Simulation summary

At the DFT (r2SCAN) level, Sc2PtRh7In6 in Pm (remark: doubtful: the cells may differ in a second way, such as a distortion that only some of them made, so their differences needn't come from the stated change) shows a lattice parameter a of 8.090 Å, a b lattice parameter of 4.418 Å, a lattice parameter c of 8.124 Å and an angle β between the conventional lattice vectors a and c of 114.1 deg.
According to DFT (r2SCAN), Ge substituting for Al in lutetium orthoaluminate in Imma, orthorhombic (1 in 8) has a lattice parameter a of 5.206 Å, a b lattice parameter of 7.342 Å, a lattice parameter c of 5.223 Å, a mean dopant–neighbour distance over the 6 closest atoms of 1.881 Å and a volume change per atom of 0.628 %.
At the DFT (r2SCAN) level, Pt substituting for Ni in NiHgF6 in R-3 (1 in 4) shows a lattice parameter a of 5.019 Å, a lattice parameter c of 14.24 Å, a mean dopant–neighbour distance over the 6 closest atoms of 1.944 Å and a volume change per atom of 3.286 %.
At the r2SCAN+D3(BJ) level, Ag substituting for As in rhombohedral diarsenic tritelluride (1 in 14) shows a lattice parameter a of 4.034 Å, a lattice parameter c of 29.47 Å, a mean dopant–neighbour distance over the 6 closest atoms of 2.935 Å and a volume change per atom of -1.387 %.
According to DFT (r2SCAN), Hf substituting for Zr in Zr2PdNi3In2 in P-4m2 (1 in 8) has a lattice parameter a of 4.476 Å, a lattice parameter c of 6.398 Å, a mean dopant–neighbour distance over the 14 closest atoms of 2.921 Å and a volume change per atom of -0.206 %.
According to DFT (r2SCAN), Mn substituting for Ti in Al2 Ti1 in P6_3/mmc, hexagonal (1 in 12) has a lattice parameter a of 5.117 Å, a lattice parameter c of 8.365 Å, a mean dopant–neighbour distance over the 16 closest atoms of 3.042 Å and a volume change per atom of 0.001 %.
According to DFT (r2SCAN), Al substituting for Sn (site 3 of 8) in ordered Sn0.5Ge0.4375Si0.0625 in P1, triclinic (1 in 16) has a lattice parameter a of 4.272 Å, a b lattice parameter of 7.460 Å, a lattice parameter c of 14.82 Å, a mean dopant–neighbour distance over the 4 closest atoms of 2.536 Å and a volume change per atom of -1.481 %.
At the DFT (r2SCAN) level, Zn substituting for Ni in Hf1 Ni1 Si2 in P4/nmm, tetragonal (1 in 8) shows a lattice parameter a of 3.665 Å, a lattice parameter c of 8.844 Å, a mean dopant–neighbour distance over the 12 closest atoms of 2.645 Å and a volume change per atom of 0.588 %.
According to DFT (r2SCAN), C6 Hf2 Si3 W1 in P3m1, trigonal has a lattice parameter a of 3.260 Å and a lattice parameter c of 16.39 Å.
At the rVV10 level, Zr5P2Se4 in C2/m shows a lattice parameter a of 6.462 Å, a b lattice parameter of 3.731 Å and a lattice parameter c of 19.69 Å.
At the DFT (r2SCAN) level, Zn substituting for Al in HfFePtAl in F-43m (1 in 8) shows a lattice parameter a of 6.234 Å, a mean dopant–neighbour distance over the 8 closest atoms of 2.727 Å and a volume change per atom of -0.181 %.
According to DFT (r2SCAN), Ga substituting for Zn in Ag3 Y4 Zn1 in P4/mmm, tetragonal (1 in 4) has a lattice parameter a of 3.599 Å, a lattice parameter c of 14.53 Å, a mean dopant–neighbour distance over the 8 closest atoms of 3.096 Å and a volume change per atom of 0.079 %.
According to DFT (r2SCAN), Cd substituting for Al in Al1 Co1 Mn2 in F-43m, cubic (1 in 8) (remark: doubtful: the run may have ended in a false, metastable or unconverged electronic or spin state) has a lattice parameter a of 5.925 Å, a mean dopant–neighbour distance over the 8 closest atoms of 2.645 Å and a volume change per atom of 0.925 %.
According to DFT (r2SCAN), Cu substituting for Cd in Ag2 Cd1 Se2 Si1 Te2 in C2, monoclinic (1 in 4) has a lattice parameter a of 13.72 Å, a b lattice parameter of 5.990 Å, a lattice parameter c of 5.967 Å, a mean dopant–neighbour distance over the 4 closest atoms of 2.558 Å and a volume change per atom of -2.252 %.
At the DFT (r2SCAN) level, Pb8S5Se3 in Pmm2 shows a lattice parameter a of 4.273 Å, a b lattice parameter of 6.071 Å and a lattice parameter c of 17.11 Å.
At the rVV10 level, selenium disulphide in P1, triclinic shows a lattice parameter a of 4.391 Å, a b lattice parameter of 6.308 Å and a lattice parameter c of 6.336 Å.
At the rev-vdW-DF2 level, mercury(II) sulfide in Pmn2_1, orthorhombic (remark: doubtful: a label or description may not fit the structure that was computed) shows a lattice parameter a of 11.51 Å, a b lattice parameter of 4.017 Å and a lattice parameter c of 6.322 Å.
According to DFT (r2SCAN), Al1 Ca1 Cu1 in P31m, trigonal has a lattice parameter a of 7.022 Å and a lattice parameter c of 4.175 Å.
According to DFT (r2SCAN), Sb substituting for Sn (8-fold site) in Rh5Sn3 in Cmmm (1 in 12) has a lattice parameter a of 7.328 Å, a b lattice parameter of 8.440 Å, a lattice parameter c of 4.138 Å, a mean dopant–neighbour distance over the 8 closest atoms of 2.671 Å and a volume change per atom of 0.171 %.
At the DFT (r2SCAN) level, PdAu4In in C2/m shows a lattice parameter a of 9.431 Å, a b lattice parameter of 4.156 Å, a lattice parameter c of 5.757 Å, a calculated density of 15.93 g/cm3, a mean NN distance of 2.847 Å and an angle β between the conventional lattice vectors a and c of 111.2 deg.
According to DFT (r2SCAN), Fe4 Mn1 Ni2 Pt3 in C2/m, monoclinic has a lattice parameter a of 8.239 Å, a b lattice parameter of 3.781 Å and a lattice parameter c of 8.456 Å.
At the DFT (r2SCAN) level, Si substituting for Ga (site 2 of 4) in Ga8 Sr3 in C2/m, monoclinic (1 in 24) shows a lattice parameter a of 6.301 Å, a b lattice parameter of 25.68 Å, a lattice parameter c of 4.316 Å, a mean dopant–neighbour distance over the 3 closest atoms of 2.462 Å and a volume change per atom of -0.606 %.
At the DFT (PBEsol) level, Al substituting for Si in Fe5 Si1 in P-3m1, trigonal (1 in 6) shows a lattice parameter a of 3.937 Å, a lattice parameter c of 4.823 Å, a mean dopant–neighbour distance over the 8 closest atoms of 2.454 Å and a volume change per atom of 0.802 %.
At the DFT (r2SCAN) level, Pt1 Ru2 Sc3 in P-3m1, trigonal shows a lattice parameter a of 4.548 Å and a lattice parameter c of 11.11 Å.